Computed values

When orthorhombic NiSi (space group #59) is calculated with DFT (PBEsol), the lowest zone-center optical phonon frequency (negative if imaginary) is 178.5 cm-1. When trigonal AlYO3 (space group #156) (external pressure of 4 GPa) is calculated with PET-OMAD-S+D3(BJ) (machine-learned potential), the lowest zone-center optical phonon frequency (negative if imaginary) is 154.1 cm-1. When cubic SrTiO3 (space group Pm-3m) (+3% uniaxial strain along [001], other dimensions held) is calculated with PET-OMat-S (machine-learned potential), the lowest zone-center optical phonon frequency (negative if imaginary) is -249.4 cm-1. When Mg4S3Te (space group P3m1) is calculated with DFT (PBEsol), the lowest zone-center optical phonon frequency (negative if imaginary) is 38.65 cm-1, the orientationally averaged electronic relative permittivity εr,∞ is 4.638 and the n∞ (orientational average) is 2.154. When orthorhombic GeSiO4 (space group #65) (external pressure of 3 GPa) is calculated with DFT (PBEsol), the lowest zone-center optical phonon frequency (negative if imaginary) is 177.2 cm-1 and the orientationally averaged electronic relative permittivity εr,∞ is 3.854. We ran BLYP on tetragonal Li4Na2HgPb (space group #123) and found that its lowest zone-center optical phonon frequency (negative if imaginary) is 42.38 cm-1. When trigonal TiZrS4 (space group #156) (+1.5% [11-20] uniaxial strain) is calculated with DFT-LDA, the lowest zone-center optical phonon frequency (negative if imaginary) is -33.76 cm-1. We ran PET-MAD-S 1.6 (machine-learned potential) on WMo3N4 (space group P-3m1) and found that its lowest zone-center optical phonon frequency (negative if imaginary) is 83.45 cm-1. When 1T-HfSe2 is calculated with r2SCAN+rVV10, the lowest zone-center optical phonon frequency (negative if imaginary) is 105.8 cm-1. When rhombohedral Zn2SnSiO6 (space group #146) is calculated with SevenNet-l3i5 (machine-learned potential), the lowest zone-center optical phonon frequency (negative if imaginary) is 93.63 cm-1. When L12 CrPt3 (space group #221) is calculated with SevenNet-0 (machine-learned potential), the lowest zone-center optical phonon frequency (negative if imaginary) is 69.61 cm-1. We ran PET-OMat-S (machine-learned potential) on orthorhombic TaNbRu5Ir (space group #25) and found that its lowest zone-center optical phonon frequency (negative if imaginary) is 102.1 cm-1.